Simulation summary

Task: estimate the r²SCAN ΔSCF on r²SCAN+rVV10 geometries result for an F atom (bonded to Ta; accepting an H bond from O; one of 5 alike) of intact adsorbed TaF5 on hydroxylated α-Al2O3(0001) slab carrying 15.3 bridging OH groups per square nanometer of surface (at a coverage of 0.73/nm²) (remark: not checked against measurements; a bond of the surface opens).
Answer: F 1s XPS chemical shift with respect to the F atom of gas-phase TaF5 that is bound to Ta and lies 1.84 Å from its non-hydrogen neighbour -3.24 eV, initial-state part of the F 1s shift (relative to F bonded to Ta in gaseous TaF5, 1.84 Å from its heavy neighbour) -2.16 eV and final-state (screening) part of the F 1s shift (relative to F bonded to Ta in gaseous TaF5, 1.84 Å from its heavy neighbour) -1.08 eV

Q: What does HISS give for S incorporated on the O sublattice in MgO (total magnetization (μB): 0 for q = +4, 1 for q = +3) (remark: a lower electronic state was found; one charge is never the lowest (negative U); an unsure charge correction; such values missed their lab check)?
A: The photon energy of vertical emission on electron capture at charge +4, if radiative is 2.61 eV and the E_abs for hole photoemission to the valence band from q = +4 (vertical) is 5.20 eV.

Q: What does r²SCAN+SOC give for cementite-type Pd3Si (r²SCAN meta-GGA geometry, axes labelled b, a, c from longest to shortest)?
A: The average Fermi velocity is 4.70 ×10⁵ m/s.

Q: What does ωB97M-V//ωB97X-D3(BJ) give for Rh(CH2CHCH2)3 + AlH3 → RhH(CH2CHCH2)2 + AlH2(CH2CHCH2) (gas-phase ligand exchange) (remark: not checked against measurements; one step's saddle wasn't found in DFT)?
A: The ΔH_TS (298 K, singlet, step 1 of 2, vs. separated reactants) is -10.4 kJ/mol.

Q: What does B2GP-PLYP-D3(BJ)//ωB97X-D3(BJ) give for gaseous ReH2 (name: rhenium dihydride) (remark: not checked against measurements; a ground state's spin is unsure; spin-contaminated)?
A: The IE_v is 8.86 eV.

Q: What does rev-vdW-DF2 on r²SCAN+rVV10 geometries give for one CO molecule in amorphous SiBCN network in which 8% of the atoms are hydrogen (simulation cell Si28B24N54C8H10) (deepest energy well in a single cell, centered 3.24 Å from the closest atom of the undisturbed matrix, with a closest contact of 2.68 Å between C and H) (remark: not checked against measurements; the glass is a bond-switching model; for the intact gas, which may also react with the glass)?
A: The E_sol (vs. free gas, < 0 if bound) is -0.43 eV.

Q: What does transition-state theory on r²SCAN+rVV10 give for bis(ethylcyclopentadienyl)ruthenium adsorbed on a full inhibitor layer of (dimethylamino)trimethylsilane (bound by SiMe3(NMe2) + H* → SiC3H9* + C2H7N; 2.5 per nm²) on α-cristobalite SiO2(101) surface with a single-silanol density of 4.9 nm⁻² (A = 1.63 nm², P = 10 Pa) (remark: not checked against measurements; with estimated vibrations)?
A: The log10(θ) at adsorption-desorption equilibrium for the intact molecule, 250 °C, reactions ignored is -9.1.

Task: estimate the DD-PBE0 result for F on O's site in amorphous In-Ga-Zn oxide (In:Ga:Zn = 2:2:1) (at an O site originally bonded to In at 2.12 Å, Zn at 2.13 Å, In at 2.19 Å, In at 2.25 Å) (remark: a learned potential made the glass; not checked against measurements; one site in one model; includes a lasting rearrangement of the glass).
Answer: (+1/-1) level's depth below the conduction band minimum -0.56 eV

Task: estimate the r²SCAN+rVV10 result for the reaction Si-N + H2 → Si-H + H-N of one molecule with one Si-N bond in amorphous SiOCN network in which 11% of the atoms are hydrogen (simulation cell Si40O40N18C10H14) (at one 1.71 Å bond picked as typical, with the attacked Si bonded to 1 O and 3 N, and the leaving N to 3 Si at angles of 117° and 135° to the bond, in the product) (remark: the glass is a bond-switching model; the attacked bond doesn't fully break).
Answer: Bader atomic charge Q of the attacked silicon centre 3.07 e, net atomic charge of the leaving N from Bader analysis -2.06 e, AIM charge on the attacking hydrogen atom from the reactant molecule -0.71 e and net Bader charge on the transferring H 0.46 e

Task: estimate the DFT-r2SCAN result for 3C-SiC (F-43m) at a substitutional Sn doping level of 7.6×10²⁰/cm³ (1.56% of C sites) (neutral dopants in a periodic supercell, undoped r2SCAN lattice parameters, without SOC) (remark: not checked against measurements).
Answer: calculated mean energy of the second-lowest impurity band in the gap (above the valence band edge) 0.99 eV, calculated bottom of the second-lowest impurity band in the gap (above the valence band edge) 0.83 eV, calculated top of the second-lowest impurity band in the gap (above the valence band edge) 1.16 eV, filling of the second-lowest impurity band in the gap 100 %, share on Sn of the second-lowest impurity band in the gap 32 % and share on Sn's neighbors of the second-lowest impurity band in the gap 19 %

Task: estimate the DFT-HSE06 result for Hf0.5Zr0.5O2 in the tetragonal P42/nmc phase (stress-free, Hf16Zr16O64 SQS supercell, one configuration).
Answer: short lattice constant of the pseudocubic cell 5.066 Å, intermediate pseudocubic lattice parameter 5.066 Å and longest cell edge in the pseudocubic setting 5.194 Å

Task: estimate the optB86b-vdW result for a bilayer of H-WSTe (Te-W-S from the bottom) on WSe2 sliding from AbA BaB to AbA CbC stacking (sites lettered from the bottom, anions in capitals, strained to a common lattice) (remark: not checked against measurements; sensitive to the choice of valence shells).
Answer: interlayer E_b (AbA BaB) 26.42 meV/Å^2, sliding energy barrier from AbA BaB stacking 40.54 meV per unit cell, sliding energy barrier per unit area from AbA BaB stacking 4.248 meV/Å^2, E_barrier (sliding from AbA CbC) 0.96 meV per unit cell and maximum shear stress along the interlayer sliding path out of AbA BaB 790 MPa

Q: What does DFT-HSE06 give for Ba on In's site in bixbyite In2O3 (Ia-3) (on the 8a site with 6 O neighbours at a mean 2.18 Å, with the pure elements as reservoirs) (remark: a lower state may be missing; not checked against measurements)?
A: The energy of defect formation with the Fermi level at the gap centre is 1.04 eV, the q minimizing the formation energy E_f(q) at E_F = E_g/2 above the VBM is -1 e, the formation energy in the +3 charge state with the Fermi level at the valence band maximum is -0.06 eV, the formation energy in the 0 charge state with the Fermi level at the valence band maximum is 1.59 eV and the formation energy in the -1 charge state with the Fermi level at the valence band maximum is 2.35 eV.

Task: estimate the PBE0-D3(BJ)/SMD//B3LYP-D4 result for Ge–H bond oxidation by peracetic acid (PAA) in water for the Ge(SiH3)2F-H cluster model of SiGe (+3 explicit H2O, 1 M etchant, 1-step oxidation, alternative to the lowest route found) (remark: this method missed its lab check; ωB97M-V's barriers for Ge and SiGe are far above those from measured etch rates).
Answer: overall free-energy barrier ΔG‡ (25 °C, largest climb from the reactants or any earlier minimum) 102.2 kJ/mol

Task: estimate the DFT-PBEsol result for P solute at the fcc Cu Σ5 (001) twist boundary (solute concentration per unit boundary area: 1.56 nm⁻²) (remark: the same calculation in r2SCAN missed its lab check).
Answer: min. E_seg, E(most stable segregation site) − E(most stable site in bulk Cu) -0.47 eV

Task: estimate the RPBE//r²SCAN+rVV10 result for the reaction CH2* → CH* + H* (decomposition of an adsorbed fragment; the group's H moves to a surface Si atom that is bonded to its site) bridging neighbouring atoms of two dimers in one row (Si and Si) on otherwise clean Si(001)-2×1 (2.36 nm² cell) (remark: r2SCAN+rVV10 missed its lab check on barriers; a state with two lone dangling bonds may have a lower, spin-polarized form).
Answer: E_a 1.85 eV and reverse barrier height E_b,rev 1.15 eV